Calculated properties

Crystal	Space group	Case	Theory	Remark	Result
monoclinic Sr3Si2As4	No. 15	-	HSE06 with spin-orbit coupling where it matters, at 300 K	-	valence-band DOS effective mass m_d* from HSE06 0.81 m_0
cubic SnZn12Mg3S16	No. 217	without spin polarization	r²SCAN	-	formation enthalpy -1.0 eV per atom
triclinic RuGa16La7O36	No. 1	-	r²SCAN	the magnetic order is undecided	site magnetic moment (max.) 0.61 μ_B; magnetization 0.02 T; magnetic energy difference ΔE = E_other − E_FM (lowest-energy other order) 0.0 meV per magnetic atom
rhombohedral InKO2	No. 166	-	r²SCAN	-	net spin moment 0.0 μ_B/atom